First-principles data

Formula & Space group & System & Theory & Remark & Result \\
\hline
Zn on Mo's site in free-standing monolayer 2H-MoSe2 & - & - & r2SCAN+rVV10 + SOC & such values missed their lab check & transition level ε(-/2-) measured from the VBM 1.76 eV; transition level ε(-/2-) measured down from the CBM -0.30 eV; (-1/-2) transition level referenced to vacuum -3.72 eV \\
monoclinic Al$_{7}$GaN$_{8}$ & No. 8 & substitutional Ti on the Ga site, an ordered alloy & G0W0 from r2SCAN + r2SCAN relaxation energies & less sure for a partly filled d or f shell; the host's gap may be too narrow; not converged with the cell's size; not checked against measurements & transition level ε(+/0) measured from the VBM 4.00 eV \\
anosovite-type N$_{5}$Ta$_{3}$ & - & interstitial Li & r2SCAN with HSE06 band edges + a hydrogenic model with r2SCAN's band mass & a lower state may be missing & transition level ε(+/0) measured from the VBM 2.27 eV; transition level ε(+/0) measured down from the CBM 0.00 eV \\
free-standing 2H-MoTe$_{2}$ monolayer with an adsorbed F atom & - & - & r2SCAN+rVV10 & such values missed their lab check & transition level ε(+/0) measured from the VBM 0.28 eV; transition level ε(+/0) measured down from the CBM 0.89 eV; (+1/0) transition level referenced to vacuum -4.79 eV; transition level ε(0/-) measured from the VBM 0.48 eV; transition level ε(0/-) measured down from the CBM 0.70 eV; (0/-1) transition level referenced to vacuum -4.60 eV \\
in-plane Se divacancy in free-standing monolayer GaSe & - & - & r2SCAN+rVV10 + SOC & such values missed their lab check & transition level ε(2+/+) measured from the VBM -0.22 eV; transition level ε(2+/+) measured down from the CBM 2.79 eV; (+2/+1) transition level referenced to vacuum -6.28 eV; transition level ε(+/0) measured from the VBM 0.18 eV; transition level ε(+/0) measured down from the CBM 2.39 eV; (+1/0) transition level referenced to vacuum -5.88 eV \\
beta-Si3N4 & P63/m & Zr on Si's site & DD-RSH-CAM & less sure for a partly filled d or f shell; the carriers may be the host's own; a charge may not be stable & transition level ε(2-/4-) measured from the VBM 6.21 eV; transition level ε(2-/4-) measured down from the CBM 0.67 eV \\
Al7BN8 & Cm & Sn on B's site, an ordered alloy & r2SCAN with HSE06 band edges & the host's gap may be too narrow; this method missed its lab check & transition level ε(+/-) measured from the VBM 3.89 eV; transition level ε(+/-) measured down from the CBM 1.20 eV \\
Ta on the Mo sublattice in 2D Janus MoSSe (2H, free-standing monolayer) & - & - & HSE06 & such values missed their lab check & transition level ε(+/0) measured from the VBM -0.14 eV; transition level ε(+/0) measured down from the CBM 2.25 eV; (+1/0) transition level referenced to vacuum -6.21 eV; transition level ε(0/-) measured from the VBM 0.66 eV; transition level ε(0/-) measured down from the CBM 1.44 eV; (0/-1) transition level referenced to vacuum -5.40 eV \\